First-principles data

Crystal	Space group	Method	Result
Ba₈RhN₂	C2/m	r2SCAN+rVV10	fractional change in magnetic moment per fractional change in volume -0.51; bulk modulus 7.7 GPa
SmTl	P4/mmm	r²SCAN	Sm 5d PDOS at EF (states/eV/Sm atom) 0.82; Tl 6s PDOS at EF (states/eV/Tl atom) 0.038; Tl 6p PDOS at EF (states/eV/Tl atom) 0.25
EuPt₄In	F4̄3m	r²SCAN	volume-normalized absorption cross section of a small nanosphere in water (400–700 nm) 13 μm²/μm³; volume-normalized absorption cross section of a small nanosphere in water (700–1350 nm) 5.2 μm²/μm³
CaPtGe₂	Cmcm	r²SCAN	ε2 at 0.5 eV excluding the intraband (Drude) term 26; ε2 at 0.75 eV excluding the intraband (Drude) term 28; ε2 at 1 eV excluding the intraband (Drude) term 30; ε2 at 1.25 eV excluding the intraband (Drude) term 26; ε2 at 1.5 eV excluding the intraband (Drude) term 22; ε2 at 2 eV excluding the intraband (Drude) term 15
NiAu₂Sn₄	R3̄m	r²SCAN	cell volume per atom 22 Å³ per atom
Mg₄Pt₂In₅	P2/m	r²SCAN	ε2 at 0.5 eV excluding the intraband (Drude) term 169; ε2 at 0.75 eV excluding the intraband (Drude) term 92; ε2 at 1 eV excluding the intraband (Drude) term 60; ε2 at 1.25 eV excluding the intraband (Drude) term 40; ε2 at 1.5 eV excluding the intraband (Drude) term 31; ε2 at 2 eV excluding the intraband (Drude) term 19
K₃LiPb₃O₈	R3̄m	r²SCAN	basal-plane hole effective mass 8.3 mₑ; hole mass parallel to the c-axis 38 mₑ
ZrGe	Cmcm	r²SCAN	elastic shear modulus 71.6 GPa; E 182 GPa; Poisson's ratio 0.27; ρ 7.25 g/cm³; bulk modulus 131 GPa; A^U 1.1
RbZn2MnCl8	P-1	r2SCAN+U+rVV10 shifted to the HSE06 gap	computed absorption onset energy minus bandgap 0.10 eV; photon energy hν at the 10 per micron onset of direct absorption 1.39 eV; direct-transition absorption coefficient α(589 nm) 4.5 per μm; theoretical maximum power conversion efficiency of a 0.5 μm thick solar cell from direct absorption 29.4 %
Cs₂Li₂BaBr₆	C2/m	r2SCAN+rVV10	mean atoms-in-molecules (AIM) charge on Cs 0.86 e; mean atoms-in-molecules (AIM) charge on Li 0.89 e; mean atoms-in-molecules (AIM) charge on Ba 1.56 e; mean atoms-in-molecules (AIM) charge on Br -0.85 e
Ca₂Au₇Sn₂	C2/m	r²SCAN	plasma frequency ωp 4.67 eV; square root of the mean-square Fermi velocity 6.56 ×10⁵ m/s; bulk resistivity × electron mean free path 16.3 ×10⁻¹⁶ Ω m²; ωp,min 4.06 eV; highest plasma frequency ωp in any direction 5.29 eV; resistivity × MFP along the best axis 13.2 ×10⁻¹⁶ Ω m²
SrIn₃	Cmcm	r²SCAN	ε2 at 0.5 eV excluding the intraband (Drude) term 55; ε2 at 0.75 eV excluding the intraband (Drude) term 53; ε2 at 1 eV excluding the intraband (Drude) term 46; ε2 at 1.25 eV excluding the intraband (Drude) term 33; ε2 at 1.5 eV excluding the intraband (Drude) term 27; ε2 at 2 eV excluding the intraband (Drude) term 31
Co₂FeSe₄	Cm	r²SCAN	cell volume per atom 17 Å³ per atom
GaTa₂V₂Se₈	Imm2	r²SCAN	mean combined spin moment of each V atom and the polarization it induces 2.46 μB
TiTaGaC	P6̄m2	r²SCAN	wavelength of the dip in reflectivity 540 nm; R at the reflectance dip 44 %
Ta₄IrC₂	Cmcm	r²SCAN	plasma frequency ωp 3.66 eV; square root of the mean-square Fermi velocity 3.80 ×10⁵ m/s; bulk resistivity × electron mean free path 15.0 ×10⁻¹⁶ Ω m²; ωp,min 2.95 eV; highest plasma frequency ωp in any direction 4.57 eV; resistivity × MFP along the best axis 9.94 ×10⁻¹⁶ Ω m²
Zr₂Fe₂In	Cmmm	r²SCAN	principal component of the electric field gradient at the indium site -14.1 ×10²¹ V/m²; indium electric field gradient (EFG) asymmetry parameter 0.02; In NQCC (absolute value) 263 MHz; highest In NQR frequency 43.9 MHz
Ti₃TaN₄	Pm3̄m	r²SCAN	volume-normalized absorption cross section of a small nanosphere in water (400–700 nm) 50 μm²/μm³; volume-normalized absorption cross section of a small nanosphere in water (700–1350 nm) 0.97 μm²/μm³
Sr₂Pt₄As₃	I4̄m2	r²SCAN	Sr 4d PDOS at EF (states/eV/Sr atom) 0.20; Pt 5d PDOS at EF (states/eV/Pt atom) 0.68; As 4s PDOS at EF (states/eV/As atom) 0.021; As 4p PDOS at EF (states/eV/As atom) 0.42
K₂SrPbCl₆	P2₁/c	r2SCAN+rVV10	computed E_gap 4.8 eV
Fr2LiGaF6	P-3m1	r²SCAN	principal component of the electric field gradient at the francium site 9.99 ×10²¹ V/m²; francium electric field gradient (EFG) asymmetry parameter 0.00; principal component of the electric field gradient at the lithium site 0.105 ×10²¹ V/m²; lithium electric field gradient (EFG) asymmetry parameter 0.00; Li NQCC (absolute value) 0.102 MHz; highest Li NQR frequency 0.051 MHz
Mg₃In₂Al	Cmmm	r²SCAN	plasma frequency ωp 8.77 eV; square root of the mean-square Fermi velocity 13.2 ×10⁵ m/s; bulk resistivity × electron mean free path 8.82 ×10⁻¹⁶ Ω m²; ωp,min 8.64 eV; highest plasma frequency ωp in any direction 8.87 eV; resistivity × MFP along the best axis 8.60 ×10⁻¹⁶ Ω m²
Y₃Rh₉Si₂Bi₃	P6̄2m	r²SCAN	ε2 at 0.5 eV excluding the intraband (Drude) term 71; ε2 at 0.75 eV excluding the intraband (Drude) term 42; ε2 at 1 eV excluding the intraband (Drude) term 30; ε2 at 1.25 eV excluding the intraband (Drude) term 26; ε2 at 1.5 eV excluding the intraband (Drude) term 25; ε2 at 2 eV excluding the intraband (Drude) term 20
TiPt₅Si	P4/mmm	r²SCAN	bulk modulus K 246 GPa
Y₃Pt₁₂Ga	P4/mmm	r²SCAN	CIELAB lightness L* 80; CIELAB a* -2; CIELAB b* (+ yellow, − blue) -7; C*ab 8
Ti3RuPd2	P4/mmm	r2SCAN with spin–orbit coupling	magnetocrystalline anisotropy constant -0.037 MJ/m³; magnetocrystalline anisotropy energy -0.021 meV per magnetic atom
P₃TeO₉	Cc	r²SCAN	3p-projected electron count per P site in the occupied bands 1.0; DOS-weighted average of E − E_VBM over occupied P 3p states -7.31 eV; 5s-projected electron count per Te site in the occupied bands 1.8; DOS-weighted average of E − E_VBM over occupied Te 5s states -10.00 eV; 5p-projected electron count per Te site in the occupied bands 2.1; DOS-weighted average of E − E_VBM over occupied Te 5p states -4.66 eV
YMg₂Rh₃	P3̄m1	r²SCAN	minimum Mg–Rh interatomic distance 2.62 angstrom; minimum Y–Rh interatomic distance 2.77 angstrom
La2YScO	P4/mmm	r2SCAN+rVV10	mean La Bader volume 30.3 Å3; mean Y Bader volume 24.4 Å3; mean Sc Bader volume 29.1 Å3; mean O Bader volume 12.9 Å3
YScZn₃	C2/m	r²SCAN	mean atoms-in-molecules (AIM) charge on Y 1.54 e; mean atoms-in-molecules (AIM) charge on Sc 1.41 e; mean atoms-in-molecules (AIM) charge on Zn -0.98 e
MnNiAs₆	C2/m	r²SCAN	mean atoms-in-molecules (AIM) charge on Mn 0.75 e; mean atoms-in-molecules (AIM) charge on Ni 0.12 e; mean atoms-in-molecules (AIM) charge on As -0.15 e
A15 Nb3Ga	Pm-3n	r²SCAN	Nb 4d PDOS at EF (states/eV/Nb atom) 1.72; Ga 4s PDOS at EF (states/eV/Ga atom) 0.048; Ga 4p PDOS at EF (states/eV/Ga atom) 0.49